Computed values

[r2SCAN+rVV10] As2 Ba1 Na3 P1 Sr2 (Amm2): me* = 0.43 m0
[r2SCAN+rVV10] As1 Cs2 S5 (P-1): me* = 1.20 m0
[r2SCAN meta-GGA] Al1 H6 Pr1 (R-3m): me* = 0.32 m0
[r2SCAN+rVV10] Au1 Br6 Os1 (C2/m): me* = 2.10 m0
[r2SCAN meta-GGA] F3 Sc1 (P6/mmm): me* = 2.30 m0
[r2SCAN meta-GGA] B4 O12 Sb2 Sr1 (C2/c): me* = 0.66 m0
[r2SCAN meta-GGA] Cs1 O12 P3 Th2 (C2/c): me* = 30.00 m0
[r2SCAN meta-GGA] Li3 S8 Sn1 Y3 (R-3m): me* = 0.34 m0
[r2SCAN+rVV10] Cs5 H6 Rb1 (C2/m): me* = 0.49 m0
[r2SCAN meta-GGA] Ir1 P1 S1 (Pca2₁): me* = 0.63 m0
[r2SCAN meta-GGA] O12 Pb4 Ti1 Zr3 (P1): me* = 2.40 m0
[r2SCAN+U] F6 Mn1 Sn1 (R-3): me* = 0.63 m0
[r2SCAN meta-GGA] Li2PbTeO6 (Pnn2): me* = 0.46 m0
[r2SCAN+rVV10] Cd5 Ga2 Se8 (I-4m2): me* = 0.14 m0
[r2SCAN meta-GGA] K5 O6 Pu1 (C2/m): me* = 32.00 m0
[r2SCAN meta-GGA] Ca5 N2 S2 (C2/m): me* = 0.41 m0
[r2SCAN+rVV10] K3 La2 Pm1 Te6 (C2/m): me* = 0.55 m0
[r2SCAN+U+rVV10] Br6 K1 Sr1 Ti1 (Cc): me* = 14.00 m0
[r2SCAN meta-GGA] Ba2 O6 Ru1 Tb1 (Fm-3m): me* = 0.85 m0
[r2SCAN+rVV10] C₉H₈AgN₅O₃S₂ (P2₁): me* = 17.00 m0
[r2SCAN+rVV10] Cu1 H1 I1 O4 (Pnma): me* = 7.00 m0
[r2SCAN+U] SrMnO2Br (Cmcm): me* = 2.60 m0
[r2SCAN meta-GGA] Ba1 Nb1 O6 Pa1 (P-31c): me* = 7.90 m0
[r2SCAN+U] perovskite SmTiO₃: me* = 2.70 m0